Simulation summary

interstitial O atom in the vicinity of the a-HfO<sub>2</sub>/a-In<sub>3</sub>GaZn<sub>2</sub>O<sub>8</sub> interface, 5.8 Å into the amorphous In3GaZn2O8 from interface 2, bonded to 1 O at charge +2, bonded to 1 Ga + 2 In + 1 Zn at charge -2
functional: HISS
remark: one site in one model; a metastable level in HSE06; includes a wider rearrangement of the stack; the defect moves or rebonds away from this site; not converged with the cell's size; the same calculation in HSE06 missed its lab check
defect level (+2/+1) above E<sub>V</sub> of a-In<sub>3</sub>GaZn<sub>2</sub>O<sub>8</sub>: 2.07 eV

an O vacancy with added N near the interface of amorphous Al2O3 on amorphous In3GaZn2O8, 6.7 Å into the amorphous In3GaZn2O8 from interface 2
functional: HISS
remark: one site in one model; a metastable level in HSE06; the same calculation in HSE06 missed its lab check
defect level (0/-1) above E<sub>V</sub> of a-In<sub>3</sub>GaZn<sub>2</sub>O<sub>8</sub>: 1.74 eV